amorphous mixed oxide of indium, gallium and zinc in the atomic proportions 5:1:6, In atom (bonded to 4 O and 1 H; to 5 O without the defect; 2.26 Å from the defect) at an O vacancy holding one H (charge +1; as H on metal; the missing O was bonded to 3 In and 1 Ga; nearest metals Ga at 1.7 Å, In at 2.4 Å, In at 2.4 Å, In at 2.8 Å and Zn at 3.5 Å) / r²SCAN (remark: such values missed their lab check, which had only other elements; a learned potential made the glass) / ¹¹⁵In quadrupolar coupling constant C_Q -212 MHz / EFG asymmetry parameter η 0.22
O interstitial in an amorphous In-Zn mixed oxide (In:Zn = 5:1 by moles of metal), at a site where it sits at charge 0 as a peroxide ion, one O bonded to Zn at 2.02 and 2.04 Å and In at 2.26 Å, the other O to In at 2.14 and 2.15 Å / HISS (remark: a learned potential made the glass; not checked against measurements, and a related check on crystals missed; one site in one model; includes a lasting rearrangement of the glass) / Ec − ε(0/2-) 1.16 eV / ε(0/2-) − Ev 1.65 eV